Simulation summary

| Compound | Symmetry | Theory | net magnetic moment (non-collinear calculation) [μB per formula unit] |
|---|---|---|---|
| Fe<sub>3</sub>O<sub>4</sub> (triiron tetraoxide) | No. 74 | r2SCAN+U, by a search for non-collinear orders | 4.00 |